When TaVC2 [P3m1, no. 156] is calculated with PBE, the density of states within about 0.4 eV of the Fermi energy is 0.589 states/eV per atom, the DOS spin polarization near EF is -0.79 % and the highest spin magnetic moment among all atomic sites is 0.372 μ_B.
When ZrNb5N6 [Cmmm, no. 65] is calculated with PBE, the density of states within about 0.4 eV of the Fermi energy is 0.459 states/eV per atom.
We ran LDA on SnMo3S8 [Imm2, no. 44] and found that its density of states within about 0.4 eV of the Fermi energy is 0.227 states/eV per atom.
We ran LDA on Zr4Co7Ge6 [Im-3m] (+1% uniaxial strain along [001], other dimensions held) and found that its density of states within about 0.4 eV of the Fermi energy is 0.567 states/eV per atom.